First-principles data

We ran DFT (r2SCAN) on tetragonal europium cobalt phosphide EuCo4P3 [P4/mmm] and found that its transverse speed of sound in a polycrystal is 3.378 km/s and its elastic Debye temperature is 466.1 K.
When rhombohedral ordered Ga0.25Al0.75P0.75Sb0.25 [R3m] is calculated with DFT-PBEsol, the transverse speed of sound in a polycrystal is 3.483 km/s and the elastic Debye temperature is 409.8 K.
When tetragonal manganese iridium germanide MnIr4Ge6 [I-42m] (in the MnCo4Ge6 lattice) is calculated with DFT (r2SCAN), the transverse speed of sound in a polycrystal is 2.677 km/s and the elastic Debye temperature is 369.8 K.
We ran DFT (r2SCAN) on Ta5WCo4 [P4/mmm] (on the lattice of Ta5WMo4) and found that its transverse speed of sound in a polycrystal is 2.089 km/s and its elastic Debye temperature is 272.5 K.
We ran DFT-PBEsol on Li2Ga2SiS6 [Cc] and found that its transverse speed of sound in a polycrystal is 2.697 km/s and its elastic Debye temperature is 327.2 K.
When monoclinic Ge3PbSiSn [Cc] is calculated with SevenNet-0 (machine-learned potential), the transverse speed of sound in a polycrystal is 1.485 km/s and the elastic Debye temperature is 163.8 K.
When Ba2Fe2OSe2F2 [I4/mmm] is calculated with DFT (r2SCAN), the transverse speed of sound in a polycrystal is 2.493 km/s and the elastic Debye temperature is 309.5 K.
When RhCo3Ni2Al6 [I4/mmm] is calculated with DFT-PBEsol, the transverse speed of sound in a polycrystal is 3.425 km/s and the elastic Debye temperature is 501.8 K.